First-principles data

Within harmonic transition-state theory on r²SCAN+rVV10//rev-vdW-DF2, the reaction Al(C2H5)3Cl* → Al(C2H5)2Cl* + C2H5* on Al-terminated D023-ZrAl3(110) (remark: the same calculation in rev-vdW-DF2 missed its lab check on barriers) is found to have a log₁₀ of the forward rate constant kf (s⁻¹) at 200 °C of 6.8, a log₁₀ of the forward rate constant kf (s⁻¹) at 300 °C of 7.9, a log₁₀ of the forward rate constant kf (s⁻¹) at 400 °C of 8.7 and a log10 of the site-normalized backward rate constant in s⁻¹ at unit coverages, 300 °C of 1.9. Within harmonic transition-state theory on optB88-vdW//rev-vdW-DF2, the elementary step CHCHCH* + * → C2H2* + CH* on Ir(100) (remark: the same calculation in rev-vdW-DF2 missed its lab check on barriers) is found to have a log₁₀ of the forward rate constant kf (s⁻¹) at 200 °C of 2.8, a log₁₀ of the forward rate constant kf (s⁻¹) at 300 °C of 4.6, a log₁₀ of the forward rate constant kf (s⁻¹) at 400 °C of 5.9 and a log10 of the site-normalized backward rate constant in s⁻¹ at unit coverages, 300 °C of -0.8. Within harmonic transition-state theory on RPBE//rev-vdW-DF2, *CH3CH2OH → *CH2CH2OH + *H on CH2CHCH2*-precovered Mo(110), 2.7 CH2CHCH2* nm⁻² (1.12 nm² of surface per periodic cell) (remark: the reactant is unbound in this method, so this means little) is found to have a log₁₀ of the forward rate constant kf (s⁻¹) at 200 °C of 3.7, a log₁₀ of the forward rate constant kf (s⁻¹) at 300 °C of 5.2 and a log₁₀ of the forward rate constant kf (s⁻¹) at 400 °C of 6.3. Within harmonic transition-state theory on rev-vdW-DF2, the decomposition of chemisorbed or physisorbed CH2C(CH)N to surface-bound CHC(CH)N and H on Co/Si-terminated CoSi2(110) (remark: this method missed its lab check on barriers) is found to have a log₁₀ of the forward rate constant kf (s⁻¹) at 200 °C of 7.8, a log₁₀ of the forward rate constant kf (s⁻¹) at 300 °C of 8.8, a log₁₀ of the forward rate constant kf (s⁻¹) at 400 °C of 9.5 and a log10 of the site-normalized backward rate constant in s⁻¹ at unit coverages, 300 °C of 10.5. the reaction Rh(Cp)* + H* → Rh* + CpH* on Rh(100) was studied in harmonic transition-state theory on rev-vdW-DF2 (remark: this method missed its lab check on barriers; only an estimate, as no saddle converged), where its log10 of the forward rate coefficient in s⁻¹ per surface site at 200 °C, for unit coverages of the reactants equals -3.5, its log10 of the forward rate coefficient in s⁻¹ per surface site at 300 °C, for unit coverages of the reactants equals -0.8, its log10 of the forward rate coefficient in s⁻¹ per surface site at 400 °C, for unit coverages of the reactants equals 1.2 and its log10 of the site-normalized backward rate constant in s⁻¹ at unit coverages, 300 °C equals 3.4. Within harmonic transition-state theory on RPBE//rev-vdW-DF2, the reaction CH3CH(CH3)OH* → CH3C(CH3)OH* + H* on Ru(0001) precovered with 0.6 p-cymene per nm² (1.59 nm² cell, cymene: p-cymene) (remark: may be too fast, as any rise to the separated fragments isn't counted; the reactant is unbound in this method, so this means little) is found to have a log₁₀ of the forward rate constant kf (s⁻¹) at 200 °C of 1.2, a log₁₀ of the forward rate constant kf (s⁻¹) at 300 °C of 3.1 and a log₁₀ of the forward rate constant kf (s⁻¹) at 400 °C of 4.5. the reaction Hf(CH3O)(MeCp)2(NH2)* → Hf(CH3O)(MeCp)2* + NH2* on Hf/N-terminated HfN(100) was studied in harmonic transition-state theory on RPBE//rev-vdW-DF2, where its log₁₀ of the forward rate constant kf (s⁻¹) at 200 °C equals 4.5, its log₁₀ of the forward rate constant kf (s⁻¹) at 300 °C equals 5.9, its log₁₀ of the forward rate constant kf (s⁻¹) at 400 °C equals 6.9 and its log10 of the site-normalized backward rate constant in s⁻¹ at unit coverages, 300 °C equals 10.9. the elementary step *CH3F → *CH3 + *F on tetragonal-phase MoSi2(110) with mixed Mo/Si termination was studied in harmonic transition-state theory on r²SCAN+rVV10//rev-vdW-DF2 (remark: the same calculation in rev-vdW-DF2 missed its lab check on barriers), where its log₁₀ of the forward rate constant kf (s⁻¹) at 200 °C equals 4.5, its log₁₀ of the forward rate constant kf (s⁻¹) at 300 °C equals 6.1, its log₁₀ of the forward rate constant kf (s⁻¹) at 400 °C equals 7.3, its log10 of the site-normalized backward rate constant in s⁻¹ at unit coverages, 300 °C equals -5.1 and its log10 γ at 300 °C, γ = reaction probability per gas-surface collision equals -4.7.